yttrium nickel phosphide (Y6Ni20P13) [No. 174]; DFT (r2SCAN); nearest-neighbour Ni–P distance: 2.13 Å; nearest-neighbour Y–P distance: 2.83 Å
BaRh2Cu intermetallic [No. 160]; DFT (r2SCAN); Rh–Rh nearest-neighbor distance: 2.52 Å; nearest-neighbour Rh–Cu distance: 2.56 Å; nearest-neighbour Ba–Rh distance: 3.02 Å
SrCa4P8 [C2/m]; DFT (r2SCAN); P–P nearest-neighbor distance: 2.16 Å; nearest-neighbour Ca–P distance: 2.89 Å; nearest-neighbour Sr–P distance: 2.99 Å
Na6HfO5 [I4mm]; DFT (r2SCAN); nearest-neighbour Hf–O distance: 1.97 Å; nearest-neighbour Na–O distance: 2.23 Å
HoTmAg2Te4 [Cmm2]; r2SCAN+rVV10; nearest-neighbour Ag–Te distance: 2.87 Å; nearest-neighbour Tm–Te distance: 2.99 Å; nearest-neighbour Ho–Te distance: 3.01 Å
Sc5ZrIn4 [Pmmm]; DFT (r2SCAN); nearest-neighbour Sc–In distance: 3.09 Å; nearest-neighbour Sc–Zr distance: 3.18 Å
sodium thallium fluoride (NaTl4F12) [No. 139]; DFT (r2SCAN); nearest-neighbour Tl–F distance: 2.18 Å; nearest-neighbour Na–F distance: 2.50 Å
Ca2Ni15Cu2 intermetallic [No. 166]; DFT (r2SCAN); Ni–Ni nearest-neighbor distance: 2.34 Å; Cu–Cu nearest-neighbor distance: 2.37 Å; nearest-neighbour Ca–Cu distance: 2.92 Å
Sc2Pt5Au [Pbam]; DFT (r2SCAN); nearest-neighbour Sc–Pt distance: 2.78 Å; Pt–Pt nearest-neighbor distance: 2.81 Å; nearest-neighbour Pt–Au distance: 2.83 Å
C16H10F2O3 [No. 2]; r2SCAN+rVV10; nearest-neighbour C–H distance: 1.08 Å; nearest-neighbour C–O distance: 1.24 Å; nearest-neighbour C–F distance: 1.34 Å; C–C nearest-neighbor distance: 1.36 Å
C14H10F2N2 [No. 14]; r2SCAN+rVV10; nearest-neighbour C–H distance: 1.08 Å; nearest-neighbour C–N distance: 1.29 Å; nearest-neighbour C–F distance: 1.36 Å; C–C nearest-neighbor distance: 1.38 Å
Fr2Ga2As2O7 [Imm2]; DFT (r2SCAN); nearest-neighbour As–O distance: 1.77 Å; nearest-neighbour Ga–O distance: 1.80 Å; nearest-neighbour Fr–O distance: 3.01 Å
magnesium zinc cobalt oxide (MgZn4Co6O16) [No. 8]; r2SCAN+U; nearest-neighbour Co–O distance: 1.83 Å; nearest-neighbour Mg–O distance: 1.84 Å; nearest-neighbour Zn–O distance: 1.87 Å
CuSbF5 [No. 15]; r2SCAN+rVV10; nearest-neighbour Cu–F distance: 1.89 Å; nearest-neighbour Sb–F distance: 1.96 Å
GdPd2Al3 intermetallic [No. 191]; DFT (r2SCAN); nearest-neighbour Pd–Al distance: 2.62 Å; nearest-neighbour Gd–Pd distance: 3.11 Å
potassium calcium iodide [No. 63]; r2SCAN+rVV10; nearest-neighbour Ca–I distance: 3.09 Å; nearest-neighbour K–I distance: 3.48 Å